First-principles data

compound; symmetry; theory; result
MnNaBr₄; C2/c, monoclinic; r2SCAN+U+rVV10; "intralayer electron effective mass 4.0 m_e; me* (DOS) 4.6 m_e; effective density of states for electrons at T = 300 K 2.4e+20 cm⁻³; energy distance to the next-lowest conduction band with the same spin orientation 0.00 eV; effective hole mass 3.4 m_e; in-plane hole effective mass m*h,∥ 6.6 m_e"
GePO3F; P21/c; r2SCAN+rVV10; "intralayer electron effective mass 0.82 m_e; me* (DOS) 0.82 m_e; effective density of states for electrons at T = 300 K 1.9e+19 cm⁻³; energy of the next conduction band above the lowest one 0.40 eV; effective hole mass 2.5 m_e; in-plane hole effective mass m*h,∥ 2.9 m_e"
V₂CrCl₆; P1̄, triclinic; r2SCAN+U+rVV10; "intralayer electron effective mass 12 m_e; me* (DOS) 11 m_e; effective density of states for electrons at T = 300 K 8.6e+20 cm⁻³; energy distance to the next-lowest conduction band with the same spin orientation 1.31 eV; effective hole mass 5.1 m_e; in-plane hole effective mass m*h,∥ 5.7 m_e"
MnPS₄; P1̄, triclinic; r2SCAN+rVV10; "intralayer electron effective mass 0.79 m_e; me* (DOS) 1.3 m_e; effective density of states for electrons at T = 300 K 3.7e+19 cm⁻³; energy distance to the next-lowest conduction band with the same spin orientation 0.32 eV; effective hole mass 2.9 m_e; in-plane hole effective mass m*h,∥ 2.2 m_e"
C₂H₄NaO₆P; P2/c, monoclinic; r2SCAN+rVV10; "intralayer electron effective mass 4.2 m_e; me* (DOS) 5.9 m_e; effective density of states for electrons at T = 300 K 3.6e+20 cm⁻³; energy of the next conduction band above the lowest one 0.00 eV; effective hole mass 12 m_e; in-plane hole effective mass m*h,∥ 14 m_e"
HgTlIF₂; P2₁/m, monoclinic; r2SCAN+rVV10; "intralayer electron effective mass 0.63 m_e; me* (DOS) 0.62 m_e; effective density of states for electrons at T = 300 K 1.2e+19 cm⁻³; energy of the next conduction band above the lowest one 1.03 eV; effective hole mass 0.98 m_e; in-plane hole effective mass m*h,∥ 0.88 m_e"
CaH₄P₂O₄; C2/c, monoclinic; r2SCAN+rVV10; "intralayer electron effective mass 2.1 m_e; me* (DOS) 3.1 m_e; effective density of states for electrons at T = 300 K 1.4e+20 cm⁻³; energy of the next conduction band above the lowest one 0.14 eV; effective hole mass 3.2 m_e; in-plane hole effective mass m*h,∥ 5.0 m_e"
Y₂Br₅; P2₁/m, monoclinic; r2SCAN+rVV10; "intralayer electron effective mass 1.3 m_e; me* (DOS) 2.3 m_e; effective density of states for electrons at T = 300 K 8.5e+19 cm⁻³; energy distance to the next-lowest conduction band with the same spin orientation 0.00 eV; effective hole mass 4.0 m_e; in-plane hole effective mass m*h,∥ 2.7 m_e"
PbXe₃F₁₈As₂; C2/m, monoclinic; r2SCAN+rVV10; "intralayer electron effective mass 1.0 m_e; me* (DOS) 1.8 m_e; effective density of states for electrons at T = 300 K 6.2e+19 cm⁻³; energy of the next conduction band above the lowest one 0.04 eV; effective hole mass 2.9 m_e; in-plane hole effective mass m*h,∥ 2.4 m_e"
CeCl₂F₂; Cmmm, orthorhombic; r2SCAN+rVV10; "intralayer electron effective mass 9.2 m_e; me* (DOS) 35 m_e; effective density of states for electrons at T = 300 K 5.3e+21 cm⁻³; energy of the next conduction band above the lowest one 0.00 eV; effective hole mass 1.8 m_e; in-plane hole effective mass m*h,∥ 1.4 m_e"
Cu₃Te₂O₆I₂; C2/m, monoclinic; r2SCAN+rVV10; "intralayer electron effective mass 1.2 m_e; me* (DOS) 1.5 m_e; effective density of states for electrons at T = 300 K 4.8e+19 cm⁻³; energy distance to the next-lowest conduction band with the same spin orientation 0.08 eV; effective hole mass 2.7 m_e; in-plane hole effective mass m*h,∥ 2.0 m_e"
DyN₃O₉; P2₁/c, monoclinic; r2SCAN+rVV10; "intralayer electron effective mass 2.8 m_e; me* (DOS) 3.5 m_e; effective density of states for electrons at T = 300 K 1.6e+20 cm⁻³; energy of the next conduction band above the lowest one 0.06 eV; effective hole mass 13 m_e; in-plane hole effective mass m*h,∥ 9.8 m_e"
ordered RhTeBr₀.₅Cl₀.₅; Cm, monoclinic; r2SCAN+rVV10; "intralayer electron effective mass 0.43 m_e; me* (DOS) 1.6 m_e; effective density of states for electrons at T = 300 K 5e+19 cm⁻³; energy of the next conduction band above the lowest one 0.42 eV; effective hole mass 1.3 m_e; in-plane hole effective mass m*h,∥ 1.8 m_e"
USbSe₄; C2/m, monoclinic; r2SCAN+rVV10; "intralayer electron effective mass 5.0 m_e; me* (DOS) 6.1 m_e; effective density of states for electrons at T = 300 K 3.8e+20 cm⁻³; energy distance to the next-lowest conduction band with the same spin orientation 0.06 eV; effective hole mass 0.73 m_e; in-plane hole effective mass m*h,∥ 0.59 m_e"
HgNH₂Cl; Pmma, orthorhombic; r2SCAN+rVV10; "intralayer electron effective mass 0.53 m_e; me* (DOS) 0.58 m_e; effective density of states for electrons at T = 300 K 1.1e+19 cm⁻³; energy of the next conduction band above the lowest one 2.13 eV; effective hole mass 1.1 m_e; in-plane hole effective mass m*h,∥ 1.0 m_e"
Sb2Se3; C2/m; r2SCAN+rVV10; "intralayer electron effective mass 0.16 m_e; me* (DOS) 0.38 m_e; effective density of states for electrons at T = 300 K 5.8e+18 cm⁻³; energy of the next conduction band above the lowest one 0.52 eV; effective hole mass 0.44 m_e; in-plane hole effective mass m*h,∥ 0.40 m_e"
VCo₂S₃; P2₁/m, monoclinic; r2SCAN+rVV10; "intralayer electron effective mass 3.7 m_e; me* (DOS) 7.6 m_e; effective density of states for electrons at T = 300 K 5.3e+20 cm⁻³; energy distance to the next-lowest conduction band with the same spin orientation 0.23 eV; effective hole mass 1.5 m_e; in-plane hole effective mass m*h,∥ 1.1 m_e"
InAuTe₂; Pccm, orthorhombic; r2SCAN+rVV10; "intralayer electron effective mass 0.24 m_e; me* (DOS) 0.26 m_e; effective density of states for electrons at T = 300 K 3.3e+18 cm⁻³; energy of the next conduction band above the lowest one 1.31 eV; effective hole mass 0.49 m_e; in-plane hole effective mass m*h,∥ 0.39 m_e"
UPdCl₆; C2/m, monoclinic; r2SCAN+rVV10; "intralayer electron effective mass 1.7 m_e; me* (DOS) 7.9 m_e; effective density of states for electrons at T = 300 K 5.6e+20 cm⁻³; energy distance to the next-lowest conduction band with the same spin orientation 0.00 eV; effective hole mass 7.0 m_e; in-plane hole effective mass m*h,∥ 5.1 m_e"
Tl₂SrTe₂O₆; C2/m, monoclinic; r2SCAN+rVV10; "intralayer electron effective mass 0.40 m_e; me* (DOS) 0.55 m_e; effective density of states for electrons at T = 300 K 1e+19 cm⁻³; energy of the next conduction band above the lowest one 1.32 eV; effective hole mass 1.0 m_e; in-plane hole effective mass m*h,∥ 1.7 m_e"
C₁₀H₉CdNO₈; P1̄, triclinic; r2SCAN+rVV10; "intralayer electron effective mass 26 m_e; me* (DOS) 13 m_e; effective density of states for electrons at T = 300 K 1.1e+21 cm⁻³; energy of the next conduction band above the lowest one 0.03 eV; effective hole mass 39 m_e; valence band DOS mass 19 m_e"
MoNF₃; P1̄, triclinic; r2SCAN+rVV10; "intralayer electron effective mass 46 m_e; me* (DOS) 25 m_e; effective density of states for electrons at T = 300 K 3.2e+21 cm⁻³; energy of the next conduction band above the lowest one 0.00 eV; effective hole mass 4.5 m_e; in-plane hole effective mass m*h,∥ 3.0 m_e"
C₄H₁₂AlLi; P2₁/c, monoclinic; r2SCAN+rVV10; "intralayer electron effective mass 0.58 m_e; me* (DOS) 0.56 m_e; effective density of states for electrons at T = 300 K 1.1e+19 cm⁻³; energy of the next conduction band above the lowest one 0.90 eV; effective hole mass 22 m_e; in-plane hole effective mass m*h,∥ 21 m_e"
TlBiO2; C2/c; r2SCAN+rVV10; "intralayer electron effective mass 0.29 m_e; me* (DOS) 0.34 m_e; effective density of states for electrons at T = 300 K 4.9e+18 cm⁻³; energy of the next conduction band above the lowest one 0.31 eV; effective hole mass 1.4 m_e; in-plane hole effective mass m*h,∥ 1.5 m_e"